First-principles data

- N8Si3Zr3 [R3], neutral N vacancy (next to 3 Si), 28 atoms per supercell: mBJ total magnetic moment per cell 1 Bohr magnetons, maximum atom-resolved spin moment 0.086 Bohr magnetons